DFT-HSE06 predicts that CrRh(110) (P4/mmm, No. 123) (7.4 Å slab) has an E_vac − EF of 4.46 eV.

r2SCAN+rVV10 gives V2WSi6(001) (C222, No. 21) (6.4 Å slab) an E_vac − EF of 4.23 eV.

DFT-PBEsol gives Ru3Ir(0001) (P6_3/mmc, No. 194) (8.6 Å slab) an E_vac − EF of 5.33 eV.

DFT (LDA) gives Sn5Se5S(100) (C2/m, No. 12) (18.3 Å slab) an E_vac − EF of 5.25 eV.

mBEEF gives a film with its surfaces parallel to the (110) planes of ScPd (~9 Å thick, outermost Sc replaced by Zr) an E_vac − EF of 2.90 eV.

HISS gives PdNi2Al3(101) (P4/mmm, No. 123) (11.1 Å slab) an E_vac − EF of 4.45 eV.

DFT-HSE06 predicts that Pd2AuAg2In2(110) (C2/m, No. 12) (11.3 Å slab) has an E_vac − EF of 4.04 eV.

DFT-r2SCAN predicts that the (10-10) surface of Zr3PdAu2Zn3 (P-62m) (12.9 Å film) has an E_vac − EF of 4.14 eV.

DFT-r2SCAN predicts that Co5Cu(11-20) (P-6m2, No. 187) (4.9 Å slab) has an E_vac − EF of 4.56 eV.

DFT-HSE06 predicts that Au7Ag2In2(110) (C2/m, No. 12) (6.2 Å slab) (remark: doubtful: the cells may differ in a second way, such as a distortion that only some of them made, so their differences needn't come from the stated change) has an E_vac − EF of 4.52 eV.

r2SCAN+rVV10 gives Co3CuAl4(110) (P4/mmm, No. 123) (10.0 Å slab) an E_vac − EF of 4.95 eV.

r2SCAN+SOC predicts that ZrTaC2(100) (P4/nmm, No. 129) (8.0 Å slab) has an E_vac − EF of 3.42 eV.

DFT-PBEsol predicts that ScRuCoP2(100) (I-4m2, No. 119) (5.7 Å slab) has an E_vac − EF of 4.52 eV.

DFT (LDA) predicts that the (001) surface of MgScPt (Pnma) (12.4 Å film) has an E_vac − EF of 3.60 eV.

DFT-r2SCAN predicts that Mo6Ni7(10-11) (R-3m, No. 166) (4.0 Å slab) has an E_vac − EF of 4.37 eV.

MGGAC predicts that ZrTiPdIn(110) (P4mm, No. 99) (8.5 Å slab) has an E_vac − EF of 4.11 eV.